Formula & Symmetry & Functional & Result \\
\hline
Br8Fe2PdTl & Cm & r2SCAN+U+rVV10 & ⟨V_Bader⟩(Tl) 34.1 Å³; ⟨V_Bader⟩(Fe) 13.6 Å³; ⟨V_Bader⟩(Pd) 16.4 Å³; ⟨V_Bader⟩(Br) 34.9 Å³ \\
NiSi2Zr3 & Pnma & r²SCAN & ⟨V_Bader⟩(Zr) 15.5 Å³; ⟨V_Bader⟩(Ni) 16.1 Å³; ⟨V_Bader⟩(Si) 22.0 Å³ \\
In2La2Zn3 & C2/m & r²SCAN & ⟨V_Bader⟩(La) 24.8 Å³; ⟨V_Bader⟩(Zn) 20.4 Å³; ⟨V_Bader⟩(In) 27.8 Å³ \\
As2HfNbSi2 & P4mm & r²SCAN & ⟨V_Bader⟩(Hf) 13.1 Å³; ⟨V_Bader⟩(Nb) 13.8 Å³; ⟨V_Bader⟩(Si) 16.6 Å³; ⟨V_Bader⟩(As) 20.6 Å³ \\
BiMg3Rh3 & R-3m & r²SCAN & ⟨V_Bader⟩(Mg) 6.1 Å³; ⟨V_Bader⟩(Rh) 26.8 Å³; ⟨V_Bader⟩(Bi) 25.2 Å³ \\
La4SeS3 & Pm-3m & r2SCAN+rVV10 & ⟨V_Bader⟩(La) 22.8 Å³; ⟨V_Bader⟩(Se) 30.7 Å³; ⟨V_Bader⟩(S) 28.7 Å³ \\
AuCsS2Zn & Cmme & r2SCAN+rVV10 & ⟨V_Bader⟩(Cs) 35.8 Å³; ⟨V_Bader⟩(Zn) 12.7 Å³; ⟨V_Bader⟩(Au) 24.9 Å³; ⟨V_Bader⟩(S) 27.3 Å³ \\
CrTa3W2 & Cmmm & r²SCAN & ⟨V_Bader⟩(Ta) 15.3 Å³; ⟨V_Bader⟩(W) 19.1 Å³; ⟨V_Bader⟩(Cr) 13.5 Å³ \\
Co2(SO4)3 & R-3c & r2SCAN+U & ⟨V_Bader⟩(Co) 7.5 Å³; ⟨V_Bader⟩(S) 3.4 Å³; ⟨V_Bader⟩(O) 15.6 Å³ \\
Ag3ReBr8 & C222 & r2SCAN+rVV10 & ⟨V_Bader⟩(Ag) 19.2 Å³; ⟨V_Bader⟩(Re) 14.8 Å³; ⟨V_Bader⟩(Br) 32.5 Å³ \\
Cr2Li2N8OSr6 & P-1 & r²SCAN & ⟨V_Bader⟩(Li) 3.0 Å³; ⟨V_Bader⟩(Sr) 17.6 Å³; ⟨V_Bader⟩(Cr) 7.6 Å³; ⟨V_Bader⟩(O) 18.4 Å³; ⟨V_Bader⟩(N) 17.6 Å³ \\
NaYCr2O8 & I-4m2 & r²SCAN & ⟨V_Bader⟩(Na) 7.7 Å³; ⟨V_Bader⟩(Y) 12.2 Å³; ⟨V_Bader⟩(Cr) 7.0 Å³; ⟨V_Bader⟩(O) 15.5 Å³ \\
Cl4InKNa2 & P2/m & r2SCAN+rVV10 & ⟨V_Bader⟩(K) 20.6 Å³; ⟨V_Bader⟩(Na) 9.4 Å³; ⟨V_Bader⟩(In) 29.7 Å³; ⟨V_Bader⟩(Cl) 34.7 Å³ \\
As2InO8Tl3 & C2/m & r²SCAN & ⟨V_Bader⟩(Tl) 27.1 Å³; ⟨V_Bader⟩(In) 11.7 Å³; ⟨V_Bader⟩(As) 7.6 Å³; ⟨V_Bader⟩(O) 15.0 Å³ \\
B2Rh5Sc2V & P4/mbm & r²SCAN & ⟨V_Bader⟩(Sc) 9.8 Å³; ⟨V_Bader⟩(V) 10.3 Å³; ⟨V_Bader⟩(Rh) 17.5 Å³; ⟨V_Bader⟩(B) 7.5 Å³ \\
LaSi4Y2 & Immm & r²SCAN & ⟨V_Bader⟩(La) 22.1 Å³; ⟨V_Bader⟩(Y) 16.9 Å³; ⟨V_Bader⟩(Si) 23.8 Å³ \\
PuRb2S3 & C2/m & r2SCAN+rVV10 & ⟨V_Bader⟩(Rb) 27.9 Å³; ⟨V_Bader⟩(Pu) 19.6 Å³; ⟨V_Bader⟩(S) 33.7 Å³ \\
AgPd9V2 & P4/mmm & r²SCAN & ⟨V_Bader⟩(V) 10.0 Å³; ⟨V_Bader⟩(Pd) 15.9 Å³; ⟨V_Bader⟩(Ag) 15.2 Å³ \\
BaLa2O5Zn & I4/mcm & r²SCAN & ⟨V_Bader⟩(Ba) 23.1 Å³; ⟨V_Bader⟩(La) 17.6 Å³; ⟨V_Bader⟩(Zn) 10.7 Å³; ⟨V_Bader⟩(O) 13.8 Å³ \\
Br6LiTlU & P-31c & r2SCAN+U & ⟨V_Bader⟩(Li) 4.1 Å³; ⟨V_Bader⟩(Tl) 34.4 Å³; ⟨V_Bader⟩(U) 20.3 Å³; ⟨V_Bader⟩(Br) 41.9 Å³ \\
AsNaO5Ti & P21/c & r²SCAN & ⟨V_Bader⟩(Na) 8.4 Å³; ⟨V_Bader⟩(Ti) 6.9 Å³; ⟨V_Bader⟩(As) 7.5 Å³; ⟨V_Bader⟩(O) 14.7 Å³ \\
HLaSe & P63/mmc & r²SCAN & ⟨V_Bader⟩(La) 20.5 Å³; ⟨V_Bader⟩(H) 8.6 Å³; ⟨V_Bader⟩(Se) 30.4 Å³ \\
Pb6SSe5 & C2/m & r2SCAN+rVV10 & ⟨V_Bader⟩(Pb) 25.5 Å³; ⟨V_Bader⟩(Se) 32.0 Å³; ⟨V_Bader⟩(S) 28.9 Å³ \\
Ba4CaCl10 & R-3m & r2SCAN+rVV10 & ⟨V_Bader⟩(Ba) 26.2 Å³; ⟨V_Bader⟩(Ca) 14.2 Å³; ⟨V_Bader⟩(Cl) 32.5 Å³ \\